Q: What does r2SCAN+rVV10 shifted to the HSE06 gap give for orthorhombic Cl$_{5}$Na$_{2}$Tl (Cmcm)?
A: The computed absorption onset relative to the band gap is 0.09 eV, the direct-transition absorption onset at α = 10 × 10⁴ cm⁻¹ is 3.54 eV, the optical absorption coefficient for vertical transitions at a wavelength of 589 nm is 0.00 per μm and the ideal solar cell efficiency for a 0.5 μm thick absorber with direct absorption only is 7.8 %.

Task: estimate the r2SCAN shifted to the HSE06 gap result for YBSe3 (P21/c).
Answer: computed absorption onset relative to the band gap 0.19 eV, direct-transition absorption onset at α = 10 × 10⁴ cm⁻¹ 2.99 eV, optical absorption coefficient for vertical transitions at a wavelength of 589 nm 0.00 per μm and ideal solar cell efficiency for a 0.5 μm thick absorber with direct absorption only 11.9 %

Task: estimate the r2SCAN+U shifted to the HSE06 gap result for triclinic Br$_{7}$In$_{3}$U (P1).
Answer: computed absorption onset relative to the band gap 0.08 eV, direct-transition absorption onset at α = 10 × 10⁴ cm⁻¹ 3.45 eV, optical absorption coefficient for vertical transitions at a wavelength of 589 nm 2.5 per μm and ideal solar cell efficiency for a 0.5 μm thick absorber with direct absorption only 20.3 %

Q: What does r2SCAN shifted to the HSE06 gap give for trigonal F$_{6}$LiNbTl (P$\bar{3}$1c)?
A: The computed absorption onset relative to the band gap is 3.84 eV, the direct-transition absorption onset at α = 10 × 10⁴ cm⁻¹ is 6.36 eV, the optical absorption coefficient for vertical transitions at a wavelength of 589 nm is 0.00 per μm and the ideal solar cell efficiency for a 0.5 μm thick absorber with direct absorption only is 1.5 %.